C14H8N6O2 (space group P21/c) | r²SCAN+rVV10 | 2p orbital population per C atom (occupied states): 2.5 | centre of gravity of the occupied C 2p states with respect to the top of the valence band: -5.25 eV | 1s orbital population per H atom (occupied states): 0.7 | centre of gravity of the occupied H 1s states with respect to the top of the valence band: -6.38 eV | 2p orbital population per O atom (occupied states): 4.1 | centre of gravity of the occupied O 2p states with respect to the top of the valence band: -5.60 eV
V₄C₂SbS (space group P6̄m2) | r2SCAN | electric field gradient Vzz at S: 1.68 ×10²¹ V/m² | S-site field-gradient asymmetry parameter: 0.00 | magnitude of the S quadrupole coupling constant: 2.82 MHz | position of the highest-frequency peak in the sulfur NQR spectrum: 1.41 MHz
Re₂O₁₁P₂ (space group Pnma) | r2SCAN | effective mass of electrons: 3.50 m₀
Cu₆Mg₂P₅ (space group I4/mmm) | r2SCAN | Bader partial charge averaged over Mg sites: 1.68 e | Bader partial charge averaged over Cu sites: 0.21 e | Bader partial charge averaged over P sites: -0.92 e
ZnTe (space group P3̄m1) | r²SCAN shifted to the HSE06 gap with spin–orbit coupling | calculated absorption onset energy minus bandgap: 0.91 eV | E_onset (direct absorption, α = 10/μm): 3.04 eV | direct optical absorption coefficient α at λ = 589 nm: 0.20 per μm | η_max of an ideal 0.5 μm thick solar cell (direct transitions only): 10.9 %
Al11S16 (space group P-4m2) | r2SCAN | 3p orbital population per Al atom (occupied states): 1.6 | 3p orbital population per S atom (occupied states): 4.7 | occupied S 3p band center relative to the Fermi level: -5.50 eV
Ir₂NiScB (space group P4/mmm) | r2SCAN | Re εr at 633 nm wavelength: 4.6 | optical dielectric constant (imaginary part, 633 nm): 28
gamma-brass Al₄Cu₉ | r2SCAN | elastic stiffness C11: 259 GPa | elastic stiffness C12: 92.5 GPa | elastic stiffness C44: 77.8 GPa